Computed values

clean molybdenum (110) versus OH-terminated amorphous SiO₂ (4.1 OH/nm²), initial uptake of (diisopropylamino)silane after the inhibitor aniline (100 Pa; a full layer wherever it stays), precursor partial pressure 10 Pa / transition-state theory on rev-vdW-DF2//r²SCAN+rVV10 (no better than guessing on published processes) (remark: this method missed its lab check on sticking probabilities; first steps on ideal surfaces, not a film's selectivity; one patch of a glass that a learned potential made; the limits are for a further step that takes 1 s or no time; the reference surface relaxed to a lower form; the slab has a lower form; this approach missed its lab check on selectivity; uptake on Mo(110) is rough) / log10 uptake-rate ratio, Mo(110) over SiO₂, at 150 °C (lower bound): -21.1 / log10 uptake-rate ratio, Mo(110) over SiO₂, at 250 °C (lower bound): -17.3 / log10 uptake-rate ratio, Mo(110) over SiO₂, at 350 °C (lower bound): -14.3 / upper bound for the uptake rate on Mo(110) relative to that on SiO₂, as log10, at 150 °C: -16.4 / upper bound for the uptake rate on Mo(110) relative to that on SiO₂, as log10, at 250 °C: -13.5 / upper bound for the uptake rate on Mo(110) relative to that on SiO₂, as log10, at 350 °C: -11.1